Calculated properties

We ran r²SCAN+rVV10 on C11H18Cl3N2NbO2 in P-1 and found that its field gradient Vzz (Nb) is -14.9 ×10²¹ V/m², its field gradient's asymmetry (Nb) is 0.31, its quadrupole coupling size (Nb) is 115 MHz and its highest NQR line (Nb) is 19.0 MHz. We ran DFT-r2SCAN on Mg6In5Ga in Cmmm and found that its field gradient Vzz (Ga) is -3.26 ×10²¹ V/m², its field gradient's asymmetry (Ga) is 0.17, its quadrupole coupling size (Ga) is 13.5 MHz and its highest NQR line (Ga) is 6.78 MHz. We ran DFT-r2SCAN on hexagonal YSc₃ in No. 187 and found that its field gradient Vzz (Y) is -2.81 ×10²¹ V/m² and its field gradient's asymmetry (Y) is 0.00. When orthorhombic Rb₂C₃O₃N₃H in No. 63 is calculated with DFT-r2SCAN, the field gradient Vzz (Rb) is 1.52 ×10²¹ V/m², the field gradient's asymmetry (Rb) is 0.99, the quadrupole coupling size (Rb) is 4.92 MHz, the highest NQR line (Rb) is 2.83 MHz, the field gradient Vzz (H) is 3.05 ×10²¹ V/m² and the field gradient's asymmetry (H) is 0.17.